Simulation summary

Calculations on an O atom (of a hydroxyl; neighbours Ga at 1.81 Å (which has 4 O), Zn at 1.98 Å (4 O); H at 0.966 Å; 0.97 Å from the defect) at interstitial H (charge +1; as a hydroxyl; nearest metals Ga at 2.4 Å, Zn at 2.6 Å, Ga at 3.2 Å, In at 3.2 Å and Ga at 3.4 Å) in a-InGaZnO₄ (low density, 4.75 g/cc) (convolved with a 1 eV broadening function, energies calibrated on the observed peak of ZnO) with r2SCAN with half a core hole (remark: not checked against measurements; a learned potential made the glass; includes a lasting rearrangement of the glass) yield an O K-edge absorption cross section at the 1st of 2 peaks of 1.59 Mb and an absolute height of the 2nd of 2 peaks in the oxygen K-edge absorption spectrum of 0.45 Mb.
Calculations on an O atom (neighbours Zn at 1.94 Å (which has 4 O), Zn at 2.05 Å (4 O), In at 2.16 Å (6 O), In at 2.33 Å (6 O)) in a-InZnO (In:Zn = 2:1) (quenched structure 1, no defects, broadening of 1 eV, energy axis shifted so the ZnO peak matches experiment) with r2SCAN with half a core hole (remark: not checked against measurements; a learned potential made the glass) yield an O K-edge absorption cross section at the 1st of 3 peaks of 1.22 Mb, an absolute height of the 2nd of 3 peaks in the oxygen K-edge absorption spectrum of 0.89 Mb and an O K-edge absorption cross section at the 3rd of 3 peaks of 0.64 Mb.